DFT results

- SnMg4S3Se2 (No. 44): HSE06 calculated smallest direct gap 1.813 eV, hole effective mass (harmonic mean over directions) 0.267 m_e
- ZnAuZrHf (No. 99): optB88-vdW calculated energy band gap 0.00 eV
- MoTaN2 (No. 36), using the TaNbN2 cell parameters: HSE06 calculated energy band gap 0.00 eV
- Z-phase TaCrN (P4/nmm): HISS elastic constant C33 569.7 GPa, elastic constant C44 166.8 GPa, Poisson's ratio (Hill) 0.233, polycrystalline longitudinal sound velocity 7.162 km s⁻¹, speed of sound (shear waves, polycrystal) 4.228 km s⁻¹, Debye temperature from elastic constants 631.0 K
- ZnC4H4S4 (No. 5): r²SCAN volumetric mass density 1.873 g/cc, mean nearest-neighbour (NN) spacing 1.433 Å, unit-cell parameter a 8.941 Å, b lattice parameter 7.390 Å, c-axis lattice parameter 7.484 Å, conventional unit cell angle β 118.2 degrees
- AlCdCrF6 (No. 149): r²SCAN formation energy -2.42 eV atom⁻¹
- GaPt2TiLa (No. 119): HISS incompressibility 135 GPa
- HfZr4Zn (P4/mmm): r²SCAN unit-cell parameter a 3.229 Å, c-axis lattice parameter 12.45 Å, volumetric mass density 7.783 g/cc, mean nearest-neighbour (NN) spacing 3.040 Å